DFT-PBEsol gives Cu2HfS2Se in C2/m an electron band mass of 0.77 m_e.
mBEEF gives ordered Mg₀.₂Cd₀.₈S in I-4m2, tetragonal an electron band mass of 0.22 m_e.
DFT-PBEsol predicts that BiSeCl in Pnma, orthorhombic has an electron band mass of 0.33 m_e.
r2SCAN+D3(BJ) predicts that Ga4TeSe2S in P2/m (remark: doubtful) has an electron band mass of 0.35 m_e.
rVV10 predicts that SnSSe in C2/c has an electron band mass of 0.31 m_e.
DFT-PBEsol gives Sc₄Sr₂S₅O₃ in Amm2, orthorhombic an electron band mass of 0.59 m_e.
DFT-PBEsol predicts that ordered Hg₀.₂₅Mg₀.₇₅Te in Pmm2, orthorhombic has an electron band mass of 0.14 m_e.
DFT-HSE06 gives Sn₂BaTe₃ in P-3m1, trigonal an electron band mass of 0.19 m_e.
HSEsol gives a sheet of RhTeCl in C2/m (2 layers) an electron band mass of 0.43 m_e.
HISS gives Pb4GeTe5 in I4 an electron band mass of 0.24 m_e.
DFT-r2SCAN gives MgSrBaSi₂O₇ in P2₁, monoclinic an electron band mass of 0.46 m_e.
DFT-PBEsol predicts that CuYSrSe₃ in P2₁/m, monoclinic has an electron band mass of 0.45 m_e.